Simulation summary

compound	system	method	remark	in-plane stress along the cell's 4.84 Å edge (of the equally strained bulk crystal, positive if tensile) [GPa]	in-plane stress perpendicular to the cell's 4.84 Å edge (of the equally strained bulk crystal, positive if tensile) [GPa]	in-plane shear stress magnitude along the cell's 4.84 Å edge (of the equally strained bulk crystal) [GPa]	surface stress along the cell's 4.84 Å edge (positive if tensile) [N/m]	surface stress perpendicular to the cell's 4.84 Å edge (positive if tensile) [N/m]	magnitude of the shear surface stress along the cell's 4.84 Å edge [N/m]
free-standing α-Al$_2$O$_3$ in the corundum structure (R$\bar{3}$c, (0001) slab, thickness = 8 cation layers)	indices based on a 4.8 × 4.8 × 13.0 Å unit cell, +2% in-plane biaxial strain, no adsorbates	r²SCAN+rVV10	not checked against measurements	11.48	11.48	0.00	-4.31	-4.31	0.00